At the r2SCAN+rVV10 level, the band of the skeletal bend at S bonded to C and two Hf (mixed with the skeletal bend at Hf bonded to six O and S; skeletal bend at CH2 bonded to C and S; one mode per cell) at the reacting site after the step OH* + EtSH → SEt* + H2O on hydroxylated monoclinic HfO2(-111), with 2.3 terminal OH and 2.3 bridging OH per nm² (1.3 nm² cell) (remark: the product may have lower forms) shows a share of the assigned vibration in the band of 36 %.
At the HSE06-D3(BJ)//r2SCAN+rVV10 level, the reaction Cl* + H* → HCl(g) (recombinative desorption) at neighbouring atoms of two dimers in one row (Si-Cl and Si-H) on otherwise bare Si(001)-2×1 with one C atom in the nearest like top site that isn't bonded to the site (periodic surface cell, 2.36 nm²) (remark: not checked against measurements; a state with two lone dangling bonds may have a lower, spin-polarized form) shows a reaction energy to the separated products of 2.70 eV.
According to rev-vdW-DF2//r2SCAN+rVV10, the removal of one surface atom as H2O(g) on α-cristobalite SiO2(101) with 4.9 single silanols per nm², after adsorbing 1.2 HF per nm² (1.63 nm² cell) (remark: not checked against measurements; an upper bound) has a removal energy at the easiest site found, with any ligands taken from the surface of 0.67 eV.
According to a collision-limit estimate on ωB97M-V//PBE0-D3(BJ), the gas-phase reaction WOCl4(NHMe2) → WOCl4 + HNMe2 (remark: not checked against measurements) has an upper bound on log10(k∞/s⁻¹) at 200 °C of 7.4, an upper bound on log10(k∞/s⁻¹) at 300 °C of 9.3 and an upper bound on log10(k∞/s⁻¹) at 400 °C of 10.7.
At the r2SCAN with a full core hole level, an O atom (neighbours Ga at 1.85 Å (which has 4 O), Zn at 1.98 Å (4 O), Zn at 2.00 Å (4 O), Zn at 2.29 Å (4 O); 2.15 Å from the defect) at an O vacancy (charge +2; the missing O was bonded to 1 Ga and 2 Zn; nearest metals Zn at 1.9 Å, Zn at 2.0 Å, Ga at 2.2 Å, Zn at 3.3 Å and Ga at 3.5 Å) in underdense amorphous InGaZnO4 of density 5.24 g/cm³ (broadening = 1 eV, energy calibrated to expt. ZnO peak) (remark: not checked against measurements; a learned potential made the glass) shows a cross section at the 1st of 2 maxima in the O K-edge NEXAFS spectrum of 1.25 Mb and an O K-edge XANES peak height (absolute cross section, 2nd of 2 peaks) of 0.49 Mb.
According to HISS, a gallium–nitrogen divacancy in GaN (spin-polarized, total moment 0 μB at charge state 0 and 1 μB at charge state -1) (remark: this method missed its lab check) has a (0/-1) thermodynamic transition level above the valence band edge of 2.04 eV and a (0/-1) thermodynamic transition level below the conduction band edge of 2.02 eV.
According to rev-vdW-DF2, CH3C adsorbed on Rh(111) precovered with 6.0 CH3C per nm² (1.01 nm² cell) has a shortest C-Rh distance (adsorbate C, surface Rh) of 1.96 Å, a d(C–C) in the adsorbate of 1.49 Å and a carbon–hydrogen bond length in the adsorbate of 1.10 Å.
According to HSE06 on r2SCAN+rVV10 geometries, rs-AlN with 37.5 cation% Sc (zero pressure, one Al30Sc18N48 SQS) (remark: not checked against measurements) has a highest occupied level relative to that of the wurtzite phase, aligned at the anions of 1.16 eV and a lowest unoccupied level relative to that of the wurtzite phase, aligned at the anions of -1.06 eV.
At the rev-vdW-DF2 level, solid Co(C15H21Si) (C15H21Si has SMILES CC1=C(C)C(C[Si](C)(C)c2ccc[cH-]2)=C1C) (molecular crystal, space group P-1, Z = 4 in the primitive cell) (remark: this method missed its lab check on differences between like compounds; this functional's sublimation energies depend on the pseudopotentials) shows a magnitude of the static lattice energy (vibrations neglected) of 100.9 kJ/mol, a Δ_subH at 298 K (approximated by static Δ_subE − 2RT) of 96.0 kJ/mol, a static sublimation energy without molecular relaxation of 103.1 kJ/mol and a molecular relaxation energy (gas-phase minimum minus isolated molecule at its crystal geometry) of -2.2 kJ/mol.
According to transition-state theory on HSE06-D3(BJ)//r2SCAN+rVV10, the reaction Hf(NMe2)4 → Hf(NMe2)3* + NMe2* (Hf(NMe2)4 = tetrakis(dimethylamido)hafnium) at a full inhibitor layer of 3-hexyne (bound by hexyne + H* → C6H11*; 2.8 per nm²) on Cu native-oxide surrogate, Cu2O(100) with 5.6 bridging OH per square nanometer (at a gas pressure of 10 Pa, in a 1.43 nm² simulation cell) (remark: not checked against measurements; a higher saddle may lie on the way; an unconfirmed saddle; with estimated vibrations) has a log10(k/s⁻¹) from the adsorbed state at 250 °C of -18.8.
According to HSE06+D3(BJ), a V_N center near the BN (hexagonal)/MoS2 (monolayer) interface (5.1 Å into the h-BN from interface 2, at a site bonded to 3 B) (remark: one site in one model) has a total spin magnetisation in charge state +1 of 0.00 μ_B and a R_min(B-B) across the vacancy (charge +1) of 2.47 Å.
At the transition-state theory on r2SCAN+rVV10 level, the reaction Al-N + H2O → Al-OH + H-N of one molecule with one Al-N bond in AlN (amorphous) (site: one bond selected for low TS energy, length: 2.04 Å, attacked Al neighbours: 4 N, leaving N neighbours: 4 Al, angles to the bond at N: 87°, 114°, 116°) (remark: not checked against measurements; a learned potential made the glass; the search is unsure in glasses with a metal; no tunnelling or back reaction) shows a log10 rate coefficient (s⁻¹, molecule already at the bond, 400 °C) of 12.2, a log10 of the reaction rate per bond in s⁻¹ at 400 °C, in equilibrium with the gas at 1 bar of 2.6, a log10 rate coefficient (s⁻¹, molecule already at the bond, 900 °C) of 12.6 and a log10 of the reaction rate per bond in s⁻¹ at 900 °C, in equilibrium with the gas at 1 bar of 3.5.